Simulation summary

| crystal | space group | system | theory | remark | result | observed |
|---|---|---|---|---|---|---|
| SiH2N(C(CH3)(NCH3))(CH3) adsorbed on Ni-terminated δ-Ni2Si(100) (axes b < a < c) | - | - | rev-vdW-DF2 | - | shortest N–Si bond length between adsorbate and surface 1.96 Å; shortest Si–Ni bond length between adsorbate and surface 2.20 Å; shortest silicon-silicon bond from adsorbate to surface 2.86 Å; shortest H–Ni bond length between adsorbate and surface 1.65 Å; length of the longest C-N bond within the adsorbed species 1.47 Å; intra-adsorbate C–C bond length 1.50 Å | - |
| Si36F8O68 model of FSG (SiOF) containing 7 atom % F | - | reaction Si-O + HCl → Si-Cl + H-O of one molecule with one Si-O bond, single site picked for low TS energy, d(Si–O) = 1.63 Å, attacked Si coordination 4 O, leaving O coordination 2 Si, ∠Si–O–Si = 132°, results for the product | r2SCAN+rVV10 | the glass is a bond-switching model | internuclear distance r between the attacked silicon and the leaving oxygen 2.97 Å; distance from the molecule-derived Cl to the attacked Si site 2.06 Å; distance between the attacking molecule's chlorine and the transferring hydrogen 2.37 Å; interatomic distance between the departing O and the migrating H 0.97 Å | - |
| Cu(111) (clean surface) | - | reaction C5H4N* + H2O → pyridine + OH* at a full inhibitor layer of pyridine (bound by pyridine → C5H4N* + ½ H2; 4.7 per nm²), 1.48 nm² surface unit cell, gas-phase pressure of 10 Pa | transition-state theory on optB88-vdW//r2SCAN+rVV10 | r2SCAN+rVV10 missed its lab check on layers' densities and losses; a higher saddle may lie on the way | log10 of the site-normalised net rate (s⁻¹) at 150 °C, parallel reactions not considered -6.8; log10 of the site-normalised net rate (s⁻¹) at 250 °C, parallel reactions not considered -5.3; log10 of the site-normalised net rate (s⁻¹) at 350 °C, parallel reactions not considered -4.3; log10 of the site-normalised net rate (s⁻¹) at 450 °C, parallel reactions not considered -3.6 | - |
| gas-phase dissociation Si(O)MeF → SiMeF + O | - | - | PBE0-D3(BJ)//ωB97X-D3(BJ) | not checked against measurements | bond strength (BDE, 0 K) 6.11 eV | - |
| rutile germanium(IV) oxide | - | N(O) center, charge 0, spin 1/2, about C2v symmetry, nucleus: Ge with 5 O at 1.86 to 1.92 Å and 1 N at 1.91 Å, 1.91 Å from the atom with the most spin, mean of 2 alike | r2SCAN on HSE06 geometries | - | e²qQ/h of ⁷³Ge 32.7 MHz; spin density integrated over the atom's Voronoi cell -0.008 electrons | - |
| unsupported 6-cation-layer ZrO2 (100) slab cleaved from the monoclinic P21/c phase | - | NH-for-O exchange at a coverage of 2 per 28 Å² on each surface | r2SCAN+rVV10 | not checked against measurements; sensitive to the arrangement of H; the k-mesh can miss a band edge | Eea relative to the bulk conduction-band edge (mean of both sides) 2.01 eV | - |
| [Fe(NH3)2(H2O)4]³⁺ + NH3 ⇌ [Fe(NH3)3(H2O)3]³⁺ + H2O in water | - | - | r2SCAN-D4/SMD//B3LYP-D4 with 12 explicit outer waters | the same calculation in ωB97M-V/SMD missed its lab check; the method's mean absolute error on like measurements is 1.9 log units | log K for binding at 25 °C 0.5 | - |
| cyclo[CH2CH2CH2CH2CH2CH]_ads → cyclo[CH2CH2CH2CH2CHCH]_ads + H_ads at the ruthenium (0001) surface | - | - | r2SCAN+rVV10//rev-vdW-DF2 | not checked against measurements | surface reaction energy ΔE, each adsorbate in its own cell -0.54 eV | - |
| bare amorphous HfO2 | - | reaction aniline → NHPh* + H* (by N-H scission), 1.19 nm² cell, gas at 10 Pa | transition-state theory on r2SCAN+rVV10 | this method missed its lab check on sticking probabilities; one patch of a glass that a learned potential made; the product can fall back, so it assumes a further step that takes 1 s | log10 of the site-normalised net rate (s⁻¹) at 150 °C, parallel reactions not considered -0.1; log10 of the site-normalised net rate (s⁻¹) at 250 °C, parallel reactions not considered 0.0; log10 of the site-normalised net rate (s⁻¹) at 350 °C, parallel reactions not considered 0.1; log10 of the site-normalised net rate (s⁻¹) at 450 °C, parallel reactions not considered -0.1 | - |
| VSi2 (vanadium disilicide) | P6_222, No. 180 | (20-21)-oriented surface, outer planes as cut: VSi2/V/Si2/Si at depths of 0.0/0.6/0.7/1.2 Å | RPBE//rev-vdW-DF2 | not checked against measurements | work function 4.33 eV | VSi2 (P6222): work function = 3.2 eV (298 K) |
| amorphous InGaZnO4 | - | O atom (bonded to 1 In, 1 Ga and 1 Zn; 2.60 Å from the defect) at interstitial H (charge -1; as H on metal; nearest metals Zn at 1.7 Å, Ga at 1.7 Å, Ga at 3.1 Å, In at 3.4 Å and In at 3.4 Å) | r2SCAN | such values missed their lab check; a learned potential made the glass; usually not the lowest form at this charge; includes a lasting rearrangement of the glass | NQCC C_Q for ¹⁷O 4.82 MHz; EFG asymmetry parameter η 0.49 | - |
| perovskite (SrTiO3)_4 containing 1 substitutional Ba at Sr positions | - | (110) film at 0% biaxial strain, space group Pm, pseudocubic axes a ≤ b, single domain at 0 K and fixed strain | PBEsol | the same calculation in r2SCAN+rVV10 missed its lab check; for one orientation of the dopants; seems to include a switch that may be irreversible; the cell is polar, so this may be a frozen ferroelectric's response; omits the quantum motion that keeps real SrTiO3 non-polar | large-signal out-of-plane permittivity over ±1 MV/cm 333; induced OOP polarization at 1 MV/cm (dielectrically stiffer sense) 7.95 μC/cm²; out-of-plane energy storage density at 1 MV/cm (stiffer polarity) 3.60 J/cm³ | - |
| gaseous MnBr(CO)2 | - | name: bromodicarbonylmanganese | PBE0-D3(BJ)//ωB97X-D3(BJ) | not checked against measurements; a ground state's spin is unsure | adiabatic electron affinity 1.81 eV; vertical detachment energy (VDE) of the anion 2.29 eV | - |
| amorphous Al2O3 on SnO(001) | - | Al atom (bonded to 5 O at 1.81 to 2.12 Å; 3.0 Å into the amorphous Al2O3 from the interface) in a stack | HSE06 ΔSCF on HSE06+D3(BJ) geometries | atoms' shifts narrowly missed their lab check; one small model of the interface; the frozen core made Al's shifts 12% off in test molecules | core-level shift (CLS) of Al 2p from its mean binding energy at interior sites of the amorphous Al2O3 -0.01 eV | - |
| anatase-type TiO2 doped with 1 Ti-site Ta and 1 O-site N per 16 formula units | - | lowest-energy config. found, stress = 0, SG Pm, ideal anatase axes a ≤ b | PBEsol | not checked against measurements; includes local shifts around the defects | mean polar displacement Δ_Ti along a 0.000 Å; mean polar off-centring of titanium along the b axis 0.001 Å; mean polar off-centring of titanium along the c axis 0.013 Å; point-charge polarization with formal ionic charges 2.1 μC/cm² | - |
| zincite (zinc monoxide) | - | Cu(Zn)–V(Zn), charge -2, spin 1/2, about Cs symmetry, nucleus: Zn with 4 O at 1.88 to 2.01 Å, 3.16 Å from the atom with the most spin, mean of 2 alike | DD-PBE0 on HSE06 geometries | - | CQ(⁶⁷Zn) -16.5 MHz; spin density integrated over the atom's Voronoi cell 0.002 electrons | - |
| heavily tantalum-doped SnO2 (P42/mnm) with 3.12% tin-site substitution (8.6×10²⁰ cm⁻³) | - | regularly spaced neutral dopants, constrained to the pristine r2SCAN cell, no SO coupling | HSE06 on r2SCAN geometries | this method missed its lab check | m*_opt ∥ c (undoped host, rigid bands, same n) 0.316 m₀; rigid-band optical mass m*_opt perpendicular to c of the undoped crystal at matched electron density 0.389 m₀ | - |
| the gas-phase reaction TeCl2 → TeCl + Cl | - | - | ωB97M-V//PBE0-D3(BJ) | spin-orbit coupling is treated only roughly | enthalpy of bond dissociation at 298 K 246.8 kJ mol⁻¹; ΔG_rxn at 298 K and 1 bar 213 kJ mol⁻¹; ΔG_rxn at 500 K and 1 bar 189 kJ mol⁻¹; ΔG_rxn at 700 K and 1 bar 166 kJ mol⁻¹ | - |
| gaseous SiH2(PH3) | - | name: dihydrido(phosphine)silicon | binary-encounter-Bethe (BEB) theory on Hartree-Fock orbitals with an ωB97M-V threshold | not checked against measurements | maximum total electron-impact ionization cross section 9.66 Å²; electron kinetic energy at the ionisation cross-section peak (E_peak) 55 eV | - |
| aqueous cleavage of the Si-Si bond of SiH2-SiH2 in the ring SiH2(SiH2)3 (a cluster model of amorphous silicon) by F⁻ | - | extra explicit waters: 3, etchant: 1 M, mechanism: associative, path: alternative to the lowest found | LC-ωPBE-D3(BJ)/SMD//B3LYP-D4 | this method missed its lab check | ΔG‡(25 °C, largest rise from reactants or any earlier minimum) 67.9 kJ mol⁻¹ | - |
| amorphous indium gallium zinc oxide with an atomic ratio of In:Ga:Zn = 1:1:2 | - | Ga atom (neighbours O at 1.81, 1.82, 1.85 and 1.89 Å; nearest metal Zn at 2.84 Å), pristine, quenched model 2 | HSE06 ΔSCF on r2SCAN geometries | not checked against measurements; a learned potential made the glass | Ga 2p XPS binding energy shift vs. the mean over Ga atoms in the defect-free film 0.11 eV | - |
| CHNH2* dissociation to CHNH* + H* on the NiSi(111) surface exposing both Ni and Si | - | - | r2SCAN+rVV10//rev-vdW-DF2 | the same calculation in rev-vdW-DF2 missed its lab check | activation barrier relative to the adsorbed reactant 1.07 eV | - |
| wurtzite GaN containing 25 at.% scandium relative to total cations | - | (0001) film, equibiaxial strain -3%, one SQS realization (Ga36Sc12N48), single polarization domain | r2SCAN+rVV10 | not checked against measurements | piezoelectric tensor component e33 0.72 C/m²; piezoelectric tensor component e31 -0.68 C/m²; piezoelectric tensor component e15 -0.47 C/m²; piezoelectric stress constant e31,f of a clamped thin film -0.96 C/m² | - |
| the asymmetric 90° grain boundary (1 0 1)/(1 1 -2) in MnP-type RhSi | - | - | PBEsol + Landauer transport | the same calculation in r2SCAN missed its lab check on pure metals' clean boundaries; sensitive to the cell, as the crystal has few channels; may not be converged | Sharvin-corrected specific resistance 6.75 fΩ m²; mean probability of electron backscattering into the (1 0 1) grain for incidence from that grain 53.1 %; mean probability of electron backscattering into the (1 1 -2) grain for incidence from that grain 68.5 %; ballistic Landauer conductance per unit area 0.09018 ×10¹⁵ S/m² | - |